Calculations on Ni2Al3 [P-3m1] (D5₁₃, shear plane (10-11), shear direction [-12-10], other five stress components held at zero) with DFT (PBEsol) (remark: the indices depend on the axes' setting, which may be turned 180° about c from the usual one) yield a true shear stress (at 1.4% shear strain) of 1.25 GPa, a true shear stress (at 3.5% shear strain) of 3.11 GPa, a true shear stress (at 7% shear strain) of 6.05 GPa, a true shear stress (at 10.5% shear strain) of 8.81 GPa, a true shear stress (at 14% shear strain) of 11.2 GPa and a true shear stress (at 17.5% shear strain) of 13.2 GPa.
With HSE06 on r2SCAN+rVV10 geometries, we obtain for an unsupported 3-cation-layer Hf0.5Zr0.5O2 (101) slab cleaved from the tetragonal P42/nmc phase (indexed using lattice parameters 3.6, 3.6 and 5.2 Å, alternating planes of hafnium and zirconium, uptake of 4 H2O per 45 Å² cell on each face) (remark: the same calculation in r2SCAN+rVV10 missed its lab check; the bare film is only metastable; it may have no barrier to the lower form; only metastable) an energy change from the bare film (per H2O taken up, negative if favorable) of -0.958 eV.
With ωB97X-D3(BJ), we obtain for gaseous W(PF3)4⁻ (doublet, anion of: tetrakis(trifluorophosphine)tungsten) a shortest W-P distance (center to ligand) of 2.209 Å, a longest W-P distance (center to ligand) of 2.301 Å, a smallest P-W-P angle of 85 degrees and a largest P-W-P angle of 173 degrees.
Calculations on an O atom (bonded to 3 Ga; 3.29 Å from the defect) at interstitial H (charge -1; as H on metal; nearest metals Ga at 1.6 Å, Ga at 1.9 Å, Ga at 2.9 Å, Ga at 3.0 Å and Ga at 3.4 Å) in amorphous-phase Ga2O3 with DFT (r2SCAN) (remark: such values missed their lab check; a learned potential made the glass; usually not the lowest form at this charge; includes a lasting rearrangement of the glass) yield a quadrupole coupling C_Q of ¹⁷O of 5.57 MHz and a field-gradient asymmetry η of 0.81.
Calculations on a freestanding (001)-oriented film of GeO2 in the α-PbO2 structure (Pbcn, 6 cation layers thick) (Miller indices referred to a 4.3 × 5.3 × 4.8 Å cell, 2×1 surface cell, 2 H2O adsorbed per 46 Å² cell on each surface) with r2SCAN+rVV10 (remark: not checked against measurements; sensitive to the arrangement of H; the k-mesh can miss a band edge) yield an ionisation energy (mean of both faces) of 7.39 eV, an electron affinity (mean of both faces) of 4.78 eV and a calculated band gap (counting any surface states) of 2.61 eV.
With HSE06 on r2SCAN+rVV10 geometries, we obtain for 1L Ga2Se2Te (α-In2Se3 prototype, bottom→top Se-Ga-Se-Ga-Te) (polar start, lower cation fourfold and upper cation sixfold coordinated, relaxed) (remark: not checked against measurements; another form is lower than the polar one) an out-of-plane 2D polarization (positive upward) of -7.39 pC/m and an electrostatic potential step (vacuum above minus below) of -0.835 V.
Calculations on a Zn atom (bonded to 4 O at 1.90 to 2.05 Å) in a-In–Ga–Zn–O with cation ratio In:Ga:Zn = 1:3:6 (defect-free, melt-quenched sample 5) with LAK on r2SCAN geometries (remark: such values missed their lab check; a learned potential made the glass; the sign means little, as η is near 1) yield a quadrupole coupling C_Q of ⁶⁷Zn of 18.0 MHz.
With harmonic transition-state theory on optB88-vdW//rev-vdW-DF2, we obtain for CH2CHCHC* → CHCHCHC* + H* on the Mo/Si-terminated (110) surface of tetragonal MoSi2 (remark: the same calculation in rev-vdW-DF2 missed its lab check on barriers) a log10 of the forward rate constant in s⁻¹ (200 °C) of 6.5, a log10 of the forward rate constant in s⁻¹ (300 °C) of 7.7, a log10 of the forward rate constant in s⁻¹ (400 °C) of 8.5 and a log10 of the backward rate constant in s⁻¹ (300 °C, per site at unit coverages) of 7.8.
Calculations on the aqueous oxidation of the Ge-Ge bond of GeH3-GeH3 (a cluster model of germanium) by peracetic acid with HF (3 further explicit waters, etchant at 1 mol/L, its parts already together, one-step oxidation) with ωB97M-V/SMD//B3LYP-D4 (remark: this method missed its lab check; probably too high, as this functional overestimates saddles with a long O-O bond) yield a Gibbs energy of the transition state relative to the separated reactants (2 Ge-O bonds form, Ge-Ge breaks, O-O breaks and H transfer, 25 °C) of 160.0 kJ/mol.
Calculations on the reaction OH(surface) + 1/2 Cl2(g) → Cl(surface) + 1/2 O2(g) + 1/2 H2(g) on Ge(100)-(2×1) with mixed OH/H termination (one OH and one H on every dimer, all OH on a common side of the row) in which 3.1 OH/nm² have been swapped for Cl (surface area of 1.28 nm² per cell) with RPBE//r2SCAN+rVV10 (remark: r2SCAN+rVV10 missed its lab check on metals) yield a mean reaction energy (from zero up to this coverage) of 0.88 eV.
Calculations on a surface Al atom (bonded to 3 N, and to C of the adsorbate; level with the adsorbate-free surface's top heavy atom) beside intact adsorbed GaEt3 on pristine AlN (10-10) facet (θ = 1.08 nm⁻²) with r2SCAN ΔSCF on r2SCAN+rVV10 geometries (remark: its lab check passed, but had no case like this; its calibration, in a metal, may not carry over; at best metastable, as a reacted form is lower) yield a core-level Al 2p3/2 binding energy (from the vacuum level of the adsorbate-free surface, calibrated to one measured line) of 78.12 eV.
Calculations on a fluorine interstitial in stibnite Sb2S3 (μi = μi(pure element) for every species) with hybrid DFT (HSE06) (remark: a lower state may be missing; an unsure finite-size correction; the guest may have taken a host atom's site; not checked against measurements) yield a formation energy with Fermi level at valence band top (charge +5) of -4.66 eV.